With DFT-r2SCAN, we obtain for Ta4V9 [R-3m] an average Bader charge of Ta of 0.03 e and an average Bader charge of V of -0.01 e.